First-principles data

When the aqueous oxidation of the Si-Si bond of SiH3-SiH3 (a cluster model of silicon) by peracetic acid (3 further explicit waters, etchant at 1 mol/L, one-step oxidation) is calculated with ωB97M-V/SMD//B3LYP-D4 (remark: this method missed its lab check; the change with temperature is unreliable), the largest free energy barrier at 80 °C measured from the reactants or any preceding minimum is 126.3 kJ mol⁻¹ and the log10 k (Eyring, per bond, k in s⁻¹, 80 °C, 1 M etchant) is -5.8. When an O atom (bonded to 3 In; 3.03 Å from the defect) at an O vacancy holding one H (charge +1; as H on metal; the missing O was bonded to 3 In; nearest metals In at 2.3 Å, In at 2.7 Å, In at 2.8 Å, In at 2.8 Å and In at 3.6 Å) in amorphous In2O3 is calculated with HSE06 on r2SCAN geometries (remark: such values missed their lab check; a learned potential made the glass), the electric quadrupole coupling constant C_Q of the O-17 nucleus is 5.55 MHz. When the gas-phase ligand exchange MoOF4 + SiH2Cl2 → MoOClF3 + SiH2ClF is calculated with transition-state theory with Eckart tunneling on PBE0-D3(BJ)//ωB97X-D3(BJ) (remark: not checked against measurements), the log₁₀[k∞(100 °C)/(cm³ molec⁻¹ s⁻¹)] is -22.5, the log₁₀[k∞(200 °C)/(cm³ molec⁻¹ s⁻¹)] is -20.8, the log₁₀[k∞(300 °C)/(cm³ molec⁻¹ s⁻¹)] is -19.6 and the log₁₀[k∞(400 °C)/(cm³ molec⁻¹ s⁻¹)] is -18.8. When the etch step *Al + *OH + HF(g) → *Al-F + H2O(g) (HF turning OH into H2O) on AlN(0001) (0.75 ML OH + 0.25 ML H2O, occupying all Al top sites) (1.00 nm² slab cell) is calculated with transition-state theory on r2SCAN+rVV10 (remark: not checked against measurements; other bonds change too; the polar slab has an unscreened field; the surface is metastable, as it has a lower form), the log10 of the rate coefficient in s⁻¹ for crossing the activation barrier from the adsorbed state, 25 °C is 2.3, the log10 of the rate coefficient in s⁻¹ for crossing the activation barrier from the adsorbed state, 250 °C is 6.5 and the log10 of the rate coefficient in s⁻¹ for crossing the activation barrier from the adsorbed state, 600 °C is 8.8. We ran harmonic transition-state theory on optB88-vdW//rev-vdW-DF2 on SiCl3I* → SiCl3* + I* on Co/Si-terminated CoSi(100) (remark: the same calculation in rev-vdW-DF2 missed its lab check on barriers) and found that its decadic logarithm of the forward rate coefficient in s⁻¹ at 200 °C is 11.1, its decadic logarithm of the forward rate coefficient in s⁻¹ at 300 °C is 11.3, its decadic logarithm of the forward rate coefficient in s⁻¹ at 400 °C is 11.5, its 300 °C reverse rate constant per site at unit coverages, log10(k/s⁻¹) is -0.9 and its log10 of the reaction probability per gas-surface collision at 300 °C is 0.0. We ran HSE06 on H at an interstitial site in amorphous In-Ga-Zn oxide (In:Ga:Zn = 2:1:3 at. ratio) (mean over 3 sites with 3 Zn around the site, Fermi level at the conduction band minimum, against ½H2) (remark: a learned potential made the glass; not checked against measurements) and found that its E_f (q = -1, hydride only at q = -1) is 1.20 eV. We ran r2SCAN + a Boltzmann size-effect model on fluorite-type platinum dialuminide (single-crystalline, (001) top surface, in-plane current with I ⟂ [110], specularity parameter p = 0 at all surfaces) (remark: not checked against measurements; its bulk resistivity comes from a calculation that missed its lab check) and found that its electrical resistivity at T = 295 K for a square cross-section interconnect line with 5 nm width is 23.7 uOhm cm, its electrical resistivity at T = 295 K for a square cross-section interconnect line with 10 nm width is 15.0 uOhm cm and its electrical resistivity at T = 295 K for a square cross-section interconnect line with 20 nm width is 10.7 uOhm cm. We ran PBEsol on Al0.67Sc0.33N (wurtzite), La content 16.7% of cation sites (zero stress, single Al24Sc16La8N48 SQS, monodomain state) (remark: not checked against measurements) and found that its 33 component of the piezoelectric stress tensor e is 2.26 C/m², its 31 component of the piezoelectric stress tensor e is -0.72 C/m², its 15 component of the piezoelectric stress tensor e is -0.51 C/m² and its effective piezoelectric stress coefficient e31,f of a clamped film is -2.15 C/m².